Simulation summary

* Zr2RuGa8 (P4/mmm), neutral Ru vacancy, 44-atom cell: PBEsol mean density of states in a window of roughly ±0.4 eV centred on E$_{F}$ 0.383 states/eV per atom
* Cu3Au-type InNi$_{3}$, Mn$_\text{Ni}$, 4.17% Mn doping: PBEsol mean density of states in a window of roughly ±0.4 eV centred on E$_{F}$ 1.078 states/eV per atom, spin polarisation near the Fermi level -21.47 %, total spin moment per cell 8.498 μB, maximum spin magnetic moment on a single atom 3.377 μB
* ZnNaK$_{2}$F$_{6}$ (No. 87), Al$_\text{Zn}$, 1 out of 4: SG4 mean density of states in a window of roughly ±0.4 eV centred on E$_{F}$ 0.556 states/eV per atom
* zirconium monosulfide (No. 129), Na$_\text{Zr}$, 1 out of 16: PBEsol mean density of states in a window of roughly ±0.4 eV centred on E$_{F}$ 0.550 states/eV per atom
* Fe$_{4}$VSc (No. 216), Lu$_\text{Sc}$, 1 out of 4: PBEsol (remark: doubtful) mean density of states in a window of roughly ±0.4 eV centred on E$_{F}$ 1.158 states/eV per atom, spin polarisation near the Fermi level -17.73 %, total spin moment per cell 19.85 μB, maximum spin magnetic moment on a single atom 1.724 μB
* Ga$_{2}$In$_{4}$As$_{3}$Sb$_{3}$ (No. 6): GAM mean density of states in a window of roughly ±0.4 eV centred on E$_{F}$ 0.068 states/eV per atom
* Fe$_{6}$BGe$_{2}$ (No. 189): WC mean density of states in a window of roughly ±0.4 eV centred on E$_{F}$ 0.678 states/eV per atom, spin polarisation near the Fermi level -44.32 %, maximum spin magnetic moment on a single atom 2.218 μB, magnetocrystalline anisotropy energy (MAE, easy axis positive) 0.008 meV/atom, K$_{u}$ 0.112 MJ/m³, m$_{L}$ (most magnetic element) 0.063 μB
* Hf4C2AsTe (P-6m2): LDA mean density of states in a window of roughly ±0.4 eV centred on E$_{F}$ 0.339 states/eV per atom
* NiAuSb (No. 216): SCAN+rVV10 mean density of states in a window of roughly ±0.4 eV centred on E$_{F}$ 0.518 states/eV per atom
* In3GeO6 (Cmc21), neutral Ge-on-In antisite (5-fold site), 40-atom cell: r2SCAN mean density of states in a window of roughly ±0.4 eV centred on E$_{F}$ 0.082 states/eV per atom
* Sc2VRh5B2 (P4/mbm): HSE06 mean density of states in a window of roughly ±0.4 eV centred on E$_{F}$ 0.175 states/eV per atom, spin polarisation near the Fermi level 16.22 %, maximum spin magnetic moment on a single atom 1.676 μB
* Sc7P3 (P63mc), neutral Sc interstitial, 40-atom cell: HSE12s mean density of states in a window of roughly ±0.4 eV centred on E$_{F}$ 0.623 states/eV per atom